a-InGaZnO₄ (low density, 5.24 g/cc), Ga atom (bonded to 4 O at 1.81 to 1.87 Å) (the higher in coupling of 2 such), defect-free, quenched sample 5; HSE06 on r²SCAN geometries (remark: such values missed their lab check; a learned potential made the glass); quadrupole interaction constant C_Q of the ⁷¹Ga nucleus 15.5 MHz